When half-Heusler TiPtSb is calculated with DFT (r2SCAN), the D_calc is 9.98 g/cm³ and the cohesive energy of the solid is 5.02 eV atom⁻¹. When Sr3Pd3GeP2 (P-6m2) is calculated with r2SCAN+rVV10, the calculated bandgap energy is 0.00 eV. We ran DFT (LDA) on Na5F7 (R-3m) and found that its ΔH_f is -2.42 eV atom⁻¹. When garnet-type Pr₃Sc₂Ga₃O₁₂ is calculated with DFT (r2SCAN), the V/N is 13.1 Å3/atom. We ran DFT (r2SCAN) on Sr₅Hg₇Ti₁₂O₃₆ (Immm) and found that its D_calc is 7.15 g/cm³ and its energy relative to competing phases is 41 meV/atom. When AgICl₄ (I4/mcm) is calculated with r2SCAN+D4, the ΔH_f is -0.43 eV atom⁻¹. We ran r2SCAN+rVV10 on LiUO₂(BO₃) (P1) and found that its frequency of the lowest-lying optical mode is 149 cm^-1, its highest zone-centre phonon wavenumber with the longitudinal-optical (LO) correction is 1445 cm^-1, its total width Δω of the hyperbolic spectral ranges is 592 cm^-1 and its wavenumber of the lowest infrared-active vibration is 181 cm^-1. We ran r2SCAN+rVV10 on Cs4MgGe3Cl12 (R3m) and found that its wavenumber of the lowest optical phonon at the Γ point is -32 cm^-1 and its highest zone-centre phonon wavenumber with the longitudinal-optical (LO) correction is 318 cm^-1. When Na₉H₄F₅ (Pmmn) is calculated with DD-r2SCANH, the excess of the smallest direct bandgap over the fundamental bandgap at the DD-r2SCANH level is 0.25 eV. When Th₃Tc₂Ge₃ (Cmcm) is calculated with DFT (r2SCAN), the current spin polarization (I_maj − I_min)/(I_maj + I_min) is 0.0 %, the minimum plasma frequency over all directions is 1.50 eV, the highest Drude plasma frequency along any direction is 1.83 eV, the ρλ product is 35.6 10⁻¹⁶ Ω m², the resistivity times electron mean free path along the axis where the product is smallest is 29.5 10⁻¹⁶ Ω m² and the ρλ along the worst axis is 39.9 10⁻¹⁶ Ω m². We ran r2SCAN, from the optical spectrum on Ca₂GaSiC₆ (P6̄m2) and found that its intraband plasma frequency is 4.33 eV. We ran HSE06+D3 on molybdenum sulfide selenide (P6₃mc) and found that its calculated smallest direct gap is 2.19 eV, its D_calc is 6.43 g/cm³ and its energy relative to competing phases is 15 meV/atom. We ran r2SCAN+rVV10 on BaAg₄Te₃ (P4/mmm) and found that its V/N is 27.1 Å3/atom. When Hf₃GeO₈ (P1) is calculated with DFT (r2SCAN), the V/N is 11.1 Å3/atom. We ran DFT (r2SCAN) on MoAu₂ (P6/mmm) and found that its maximum local magnetic moment is 1.79 Bohr magnetons, its saturation magnetization is 0.00 T, its modulus of the electron spin polarization P(E_F) is 0.0 % and its energy by which FM order is favored over the best competing order is -99 meV per magnetic atom. When AgHS (R3m) is calculated with at 0 K, r2SCAN, the max. clamped EO coefficient r_ij is 7.19 pm/V, the largest n³r at constant strain is 104.4 pm/V and the maximum clamped electro-optic figure of merit n³r/ε (ε along the field) is 12.60 pm/V. We ran r2SCAN+rVV10 on Cs₄ZrTe₃Se (Pnma) (gap: HSE06, wavelength: 589, thickness: 500) and found that its calculated Kane parameter E_p for the transition across the lowest direct bandgap is 0.38 eV. When SrPbSb₂ (P4/mmm) (wavelength: 532, thickness: 10) is calculated with DFT-PBEsol, the minimum plasma frequency over polarization directions is 4.20 eV, the reflectance at 532 nm is 76 %, the plasmonic quality factor −ε_1/ε_2 at 532 nm is 1.34, the perceptual lightness L* is 90, the a* value is -3 and the b* is 6. We ran r2SCAN+rVV10 on SnP₂Se₆ (Fdd2) (remark: without LO-TO splitting) and found that its highest-frequency Γ mode without LO–TO splitting is 495 cm^-1. We ran DFT (r2SCAN) on UOI₄ (I4/m) and found that its calculated band gap with SOC (negative for band overlap) is 0.15 eV. We ran DFT (r2SCAN) on Y4SiAs3 (Pm-3m) and found that its ρ_ph(300 K) along the best-conducting direction (r2SCAN) is 22.67 μΩ-cm, its maximum-to-minimum directional resistivity ratio from the r²SCAN functional is 1, its ρ_ph(77 K) from Ziman's formula with r2SCAN is 2.52 μΩ-cm, its temperature coefficient of the phonon-limited resistivity at 300 K in r2SCAN is 0.38 % per K, its Drude relaxation time at 300 K (r2SCAN) is 19.8 fs and its intraband plasma energy at the r2SCAN level is 3.30 eV. We ran hybrid DFT (HSE06) on Sr₄SnS₅ (I4/mmm) and found that its V/N is 26.9 Å3/atom. When YRh₂B₂C (I4/mmm) is calculated with linear response in PBEsol, the electron-phonon coupling strength is 0.36. We ran DFT (r2SCAN) on ThTaN₃ (R3c) and found that its magnetic moment is 0.00 Bohr magnetons per atom.